According to r2SCAN+D3(BJ)-ATM, Br substituting for O (next to 2 Al and 1 V) in AlVO4 [Pnc2] (1 in 16) (remark: doubtful: it includes the strain energy of another functional's geometry) has a ΔE_sub of 4.49 eV.

According to rev-vdW-DF2, a Cl-on-Te substitution in hexagonal ordered MoSe₁.₅Te₀.₅ [P6̄m2] (1 in 6) has a ΔE_sub of -0.38 eV.

At the PET-OMat-S (machine-learned potential) level, Au substituting for Pt in Zr2PtNi2 [P4/mbm] (1 in 6) shows a ΔE_sub of 0.68 eV.

According to MACE-MPA-0 (machine-learned potential), substitutional Gd in body-centered cubic V (1 in 32) has a ΔE_sub of 2.58 eV.

At the r²SCAN level, a Lu-on-Pt substitution (next to 6 Te) in mitrofanovite Pt₃Te₄ (1 in 21) (remark: doubtful) shows a ΔE_sub of -1.09 eV.

At the PBEsol level, a Ge-on-Si substitution (next to 5 Hf, 3 Pd and 1 Si) in monoclinic Hf₂PdSi₂ [C2/m] (1 in 12) shows a ΔE_sub of 0.56 eV.

At the PET-MAD-S 1.6 (machine-learned potential) level, a Ge-on-Si substitution (site 1 of 2) in trigonal NbTi₂Si₂C₅ [P3m1] (1 in 8) shows a ΔE_sub of 1.29 eV.

At the r²SCAN level, an Au-on-Co substitution in tetragonal Ta₂Co [I4/mcm] (1 in 8) shows a ΔE_sub of 0.77 eV.

At the PET-OMat-S (machine-learned potential) level, a Nb-on-Mo substitution in tetragonal MoPd₆Zn [P4/mmm] (1 in 4) shows a ΔE_sub of -1.59 eV.

According to HSE06, a Ti-on-Ca substitution in rhombohedral Ca₂RhIn₃ [R3̄m] (1 in 8) (remark: doubtful: it includes the strain energy of another functional's geometry) has a ΔE_sub of 1.36 eV.

At the PET-OMat-S (machine-learned potential) level, a Sb-on-Al substitution in cubic Mn₂CoAl [F4̄3m] (1 in 8) shows a ΔE_sub of 1.24 eV.

At the LDA level, a Sn-on-Ge substitution in tetragonal Y₄Ge₂N [I4/mmm] (1 in 10) (remark: doubtful: it includes the strain energy of another functional's geometry) shows a ΔE_sub of 0.07 eV.